Computed values

Crystal	System	Theory	Remark	Peak position of the electron-impact ionization cross section [eV]
gaseous Si2H5(NiPr2)	name: (diisopropylamino)disilane	binary-encounter-Bethe (BEB) theory on Hartree-Fock orbitals with an ωB97M-V threshold	not checked against measurements	72